near-interfacial V_O in model 2 of an amorphous SiO2/InGaZnO4 bilayer, both layers amorphous, 1.8 Å into the amorphous SiO2 from interface 1, total charge 0, reaction: among the atoms of Si-Si + H2S, a step that breaks In-O, In-O, In-O, Zn-O, O-H and Si-S and forms In-O, In-O, In-O, In-S, Zn-S, Zn-O and Si-H by r2SCAN+rVV10 (remark: one path at one site in one model; may include a change elsewhere in the stack; only one step of a longer route, starting from an intermediate; not checked against measurements) -> E_FS − E(site⁰) − E(H2S, gas) -3.72 eV